Calculated properties

| formula | method | remark | standard deviation over samples of the long-range migration barrier from the deepest site (charge +1) [eV] |
|---|---|---|---|
| H interstitial in amorphous In-Ga-Sn-O (In:Ga:Sn = 4:1:1) | HISS | a learned potential made the glass; the activation energy is too high, to judge by measurements on In-Ga-Zn oxides | 0.16 |
| H interstitial in amorphous In-Al-Zn-O (In:Al:Zn = 3:1:2) | HISS | a learned potential made the glass; the activation energy is too high, to judge by measurements on In-Ga-Zn oxides | 0.16 |